Calculated properties

* Lu₂Hf₂O₇ in C2/m, #12: r²SCAN Vzz(Lu) -16.7 ×10²¹ V/m², Lu quadrupolar asymmetry parameter ηQ 0.36, modulus of the lutetium nuclear quadrupole coupling e²Qq/h 1413 MHz, Lu NQR frequency ν_NQR (highest line) 299 MHz, Vzz(Hf) -12.5 ×10²¹ V/m², Hf quadrupolar asymmetry parameter ηQ 0.40
* KMg₂(HPO₄)(PO₄)·15H₂O in P1, #1: r²SCAN+rVV10 Vzz(K) 1.38 ×10²¹ V/m², K quadrupolar asymmetry parameter ηQ 0.70, modulus of the potassium nuclear quadrupole coupling e²Qq/h 2.01 MHz, K NQR frequency ν_NQR (highest line) 1.09 MHz
* BaCu₂GeSeS₃ in P1, #1: r²SCAN Vzz(Ba) 5.72 ×10²¹ V/m², Ba quadrupolar asymmetry parameter ηQ 0.53, modulus of the barium nuclear quadrupole coupling e²Qq/h 32.7 MHz, Ba NQR frequency ν_NQR (highest line) 17.1 MHz, Vzz(Ge) 1.12 ×10²¹ V/m², Ge quadrupolar asymmetry parameter ηQ 0.57
* GaNb₃(PO₄)₆ in R3, #146: r²SCAN Vzz(Ga) 0.21 ×10²¹ V/m², Ga quadrupolar asymmetry parameter ηQ 0.00, modulus of the gallium nuclear quadrupole coupling e²Qq/h 0.884 MHz, Ga NQR frequency ν_NQR (highest line) 0.442 MHz
* SnTa₃(PO₄)₆ in R3, #146: r²SCAN Vzz(Sn) 0.82 ×10²¹ V/m², Sn quadrupolar asymmetry parameter ηQ 0.00
* Mg2Al17 in R-3m: r²SCAN Vzz(Mg) 0.75 ×10²¹ V/m², Mg quadrupolar asymmetry parameter ηQ 0.00, modulus of the magnesium nuclear quadrupole coupling e²Qq/h 3.59 MHz, Mg NQR frequency ν_NQR (highest line) 1.08 MHz
* K₂TlNbBr₈ in P1̄, #2: r²SCAN+rVV10 Vzz(Nb) 3.28 ×10²¹ V/m², Nb quadrupolar asymmetry parameter ηQ 0.34, modulus of the niobium nuclear quadrupole coupling e²Qq/h 25.4 MHz, Nb NQR frequency ν_NQR (highest line) 4.19 MHz
* Ba₂PdIn₂ in C2/m, #12: r²SCAN Vzz(Pd) -7.42 ×10²¹ V/m², Pd quadrupolar asymmetry parameter ηQ 0.23, modulus of the palladium nuclear quadrupole coupling e²Qq/h 118 MHz, Pd NQR frequency ν_NQR (highest line) 35.2 MHz
* C₃H₈O₆P₂Zn in P2₁/c, #14: r²SCAN+rVV10 Vzz(Zn) 2.15 ×10²¹ V/m², Zn quadrupolar asymmetry parameter ηQ 0.99, modulus of the zinc nuclear quadrupole coupling e²Qq/h 6.35 MHz, Zn NQR frequency ν_NQR (highest line) 1.68 MHz
* NaLiIn₂Te₄ in I4̄, #82: r²SCAN+rVV10 Vzz(Na) 0.37 ×10²¹ V/m², Na quadrupolar asymmetry parameter ηQ 0.00, modulus of the sodium nuclear quadrupole coupling e²Qq/h 0.940 MHz, Na NQR frequency ν_NQR (highest line) 0.470 MHz, Vzz(Li) 0.069 ×10²¹ V/m², Li quadrupolar asymmetry parameter ηQ 0.00
* RbK2MgCl5 in Immm: r²SCAN+rVV10 Vzz(Rb) 2.53 ×10²¹ V/m², Rb quadrupolar asymmetry parameter ηQ 0.53, modulus of the rubidium nuclear quadrupole coupling e²Qq/h 8.18 MHz, Rb NQR frequency ν_NQR (highest line) 4.28 MHz, Vzz(K) -1.28 ×10²¹ V/m², K quadrupolar asymmetry parameter ηQ 0.24
* Ba₂Bi₂CuZnF₁₄ in C2/c, #15: r²SCAN+U Vzz(Zn) -4.98 ×10²¹ V/m², Zn quadrupolar asymmetry parameter ηQ 0.74, modulus of the zinc nuclear quadrupole coupling e²Qq/h 14.7 MHz, Zn NQR frequency ν_NQR (highest line) 4.06 MHz